Simulation summary

DFT (PBEsol) run on Co2ZnSn [P4/mmm], (110) surface, 4.3 Å film finished: D(E) averaged from about 0.2 eV below to about 0.2 eV above E_F = 1.298 states/eV per atom, degree of spin polarisation around E_F = -65.41 %, maximum local spin moment = 1.413 μ_B
DFT (PBE) run on TaNbCN [R3m], (11-20) surface, 7.8 Å film finished: D(E) averaged from about 0.2 eV below to about 0.2 eV above E_F = 0.401 states/eV per atom
DFT (PBE) run on rock-salt HfN [Fm-3m], (001) surface, 15.9 Å film finished: D(E) averaged from about 0.2 eV below to about 0.2 eV above E_F = 0.328 states/eV per atom
DFT (PBEsol) run on In, (0001)-oriented film, about 14 Å thick, with Cu for the outermost In (remark: doubtful) finished: D(E) averaged from about 0.2 eV below to about 0.2 eV above E_F = 0.381 states/eV per atom
DFT-LDA run on W4Mo(100) slab [C2/m, no. 12], 19.3 Å film finished: D(E) averaged from about 0.2 eV below to about 0.2 eV above E_F = 0.636 states/eV per atom
vdW-DF-C09 run on BP, (110) film, about 11 Å thick, with Sb for the outermost P finished: D(E) averaged from about 0.2 eV below to about 0.2 eV above E_F = 0.146 states/eV per atom
revPBE run on Hf4AuCu [C2/m, no. 12] finished: D(E) averaged from about 0.2 eV below to about 0.2 eV above E_F = 0.476 states/eV per atom
PW91 run on alpha-Pt2Si(100) slab, 11.8 Å film finished: D(E) averaged from about 0.2 eV below to about 0.2 eV above E_F = 0.378 states/eV per atom
DFT (PBE) run on Ti2SiGe3(001) slab [P2/c, no. 13], 8.7 Å film finished: D(E) averaged from about 0.2 eV below to about 0.2 eV above E_F = 0.746 states/eV per atom
DFT-LDA run on TiS(10-10) slab [P6_3/mmc, no. 194], 8.3 Å film finished: D(E) averaged from about 0.2 eV below to about 0.2 eV above E_F = 1.113 states/eV per atom
DFT (PBE) run on CoAuSi4 [R-3m, no. 166] finished: D(E) averaged from about 0.2 eV below to about 0.2 eV above E_F = 0.359 states/eV per atom
DFT (PBE) run on HfWO4 [Cmmm], (010) surface, 14.0 Å film finished: D(E) averaged from about 0.2 eV below to about 0.2 eV above E_F = 0.688 states/eV per atom
r2SCAN meta-GGA run on TaSnSe4 [P2/m, no. 10], 2D sheet, 1 layer finished: D(E) averaged from about 0.2 eV below to about 0.2 eV above E_F = 0.396 states/eV per atom
DFT-LDA run on MnP-type NiSi finished: D(E) averaged from about 0.2 eV below to about 0.2 eV above E_F = 0.285 states/eV per atom
DFT-LDA run on Zr2CN(10-10) slab [R-3m, no. 166], 5.7 Å film finished: D(E) averaged from about 0.2 eV below to about 0.2 eV above E_F = 0.604 states/eV per atom
DFT (PBEsol) run on TaGa2Al, (100)-oriented film, about 8 Å thick, with Sn for the outermost Al finished: D(E) averaged from about 0.2 eV below to about 0.2 eV above E_F = 0.366 states/eV per atom
RPBE run on TaSi3C4(11-20) slab [P3m1, no. 156], 4.7 Å film finished: D(E) averaged from about 0.2 eV below to about 0.2 eV above E_F = 0.240 states/eV per atom
revPBE run on MgCu3 [R-3m], (11-20) surface, 6.8 Å film finished: D(E) averaged from about 0.2 eV below to about 0.2 eV above E_F = 0.334 states/eV per atom
r2SCAN meta-GGA run on alpha-NbPd3(100) slab, 7.8 Å film finished: D(E) averaged from about 0.2 eV below to about 0.2 eV above E_F = 0.853 states/eV per atom
WC run on B1 CdO(001) slab, 11.6 Å film finished: D(E) averaged from about 0.2 eV below to about 0.2 eV above E_F = 0.052 states/eV per atom
DFT (PBEsol) run on CoCu2 [Fm-3m, no. 225] finished: D(E) averaged from about 0.2 eV below to about 0.2 eV above E_F = 1.780 states/eV per atom, Fermi velocity averaged over the Fermi surface = 1.564 10⁵ m/s, degree of spin polarisation around E_F = -79.92 %, maximum local spin moment = 1.512 μ_B, elastic stiffness coefficient c11 = 138.3 GPa, elastic stiffness coefficient c12 = 138.7 GPa
DFT-LDA run on WGe2 [I4/mmm], (110) surface, 14.0 Å film finished: D(E) averaged from about 0.2 eV below to about 0.2 eV above E_F = 0.600 states/eV per atom
optB88-vdW run on Ca2FeO3Cl [P4/nmm, no. 129], 2D sheet, 1 layer finished: D(E) averaged from about 0.2 eV below to about 0.2 eV above E_F = 0.378 states/eV per atom, degree of spin polarisation around E_F = -71.47 %, maximum local spin moment = 3.446 μ_B
DFT (PBEsol) run on Lu [P63/mmc], (11-20) surface, 10.5 Å film finished: D(E) averaged from about 0.2 eV below to about 0.2 eV above E_F = 1.854 states/eV per atom